First-principles data

| Formula | Symmetry | System | Method | Remark | Result |
|---|---|---|---|---|---|
| clean (111) surface of copper | - | RuO4 adsorbed on a full inhibitor layer of ethanol (bound by EtOH → C2H5O* + ½ H2; 4.7 per nm²), less one molecule per cell,, 1.48 nm² cell | rev-vdW-DF2//r2SCAN+rVV10 | not checked against measurements; the inhibitors move aside, over an unknown barrier | molecular adsorption energy, E(surface + molecule) − E(surface) − E(molecule) -2.79 eV |
| wurtzite AlN with 16.7% Mg and 16.7% Zr on the cation sublattice | - | (0001) film at -3% biaxial strain, one quasi-random Al32Mg8Zr8N48 cell | r²SCAN | not checked against measurements | static dielectric tensor component ε11 = ε22 at constant strain (3 ∥ c) 9.33; static dielectric constant parallel to c at constant strain, ε∥^S 11.59 |
| low quartz (SiO2) | - | Nb(Si), charge -1, spin 1, about C2 symmetry, nucleus: Nb with 4 O at 1.97 to 2.02 Å, part of the defect and with the most spin | DD-PBE0 on HSE06 geometries | - | ∫(ρ↑ − ρ↓) dV over the atom's Voronoi cell 1.582 electrons |
| gaseous diethylselenium (SeEt2) | - | Se atom (bonded to 2 C), isolated molecule | PBEsol ΔSCF on r2SCAN+rVV10 geometries | its lab check passed, but lacked some of these elements; its calibration, in a metal, may not carry over | Se 3d5/2 ionization potential (IP, relative to vacuum, aligned to one experimental line) 60.59 eV |
| Σ13 (320) twin boundary in B20 CoSi | - | - | PBEsol + Landauer transport | the same calculation in r2SCAN missed its lab check on pure metals' clean boundaries; sensitive to the cell, as the crystal has few channels; its magnetic state is unsure | specific resistance 47.6 fΩ m²; average reflection probability R 78.2 %; Landauer G/A 0.01643 ×10¹⁵ S/m² |
| SrTiO3 | No. 221 | cubic perovskite structure, in tension along [110], other stresses relaxed | r²SCAN | this method missed its lab check; in r2SCAN the structure is unstable, or nearly so, even before it's strained; run without spin, though a magnetic state lies lower at the highest stress; earlier instabilities weren't tested | ideal tensile strength σ_ideal at the first Cauchy stress maximum 56.9 GPa |
| gas-phase DEA reaction RhO3 + e⁻ → RhO2 + O⁻ | - | - | CCSD(T)//ωB97X-D3(BJ) | not checked against measurements | thermodynamic threshold energy at 0 K 1.37 eV |
| Ca + S dissociation channel of the isolated CaS molecule | - | - | CCSD(T)//ωB97X-D3(BJ) | not checked against measurements | ΔE_diss(0 K) 3.17 eV |
| SiCl2N(CH3)2(ads) → SiClN(CH3)2(ads) + Cl(ads) on Ni-terminated δ-Ni2Si(100) (axes b < a < c) | - | - | rev-vdW-DF2 | - | Si-Cl separation at the saddle point for the dissociating bond 3.23 Å; imaginary frequency of the transition state (magnitude, rigid slab) 42 cm⁻¹; net atomic Bader charges summed over the adsorbate in the transition state -0.19 e; ΔZPE‡ (forward) -0.01 eV |
| C2H4* -> 2 CH2* on Si-terminated tetragonal MoSi2(112) | - | - | harmonic transition-state theory on rev-vdW-DF2 | this method missed its lab check on barriers | decadic logarithm of the forward rate coefficient in s⁻¹ at 200 °C -3.4; decadic logarithm of the forward rate coefficient in s⁻¹ at 300 °C -0.4; decadic logarithm of the forward rate coefficient in s⁻¹ at 400 °C 1.6; log10 of the reverse rate constant in s⁻¹ at 300 °C, per site at unit coverages 0.4; reactive sticking coefficient at 300 °C (log10) -6.5 |
| aqueous equilibrium [Ag(CN)(H2O)2] + CN⁻ ⇌ [Ag(CN)2]⁻ + 2 H2O | - | ligand, in any protonation state: cyanide | DLPNO-CCSD(T)/CBS//B3LYP-D4 plus ωB97M-V/SMD solvation with no outer waters | the same calculation in ωB97M-V/SMD missed its lab check; the method's mean absolute error on like measurements is 9.5 log units | log K for binding at 25 °C 17.8 |
| gaseous Cu(PH3)⁻ | - | singlet, in loosely held pieces, anion of: (phosphine)copper | ωB97X-D3(BJ) | - | zero-point energy correction 0.671 eV; min. harmonic vib. freq. 46 cm⁻¹; highest harmonic vibrational frequency 2442 cm⁻¹ |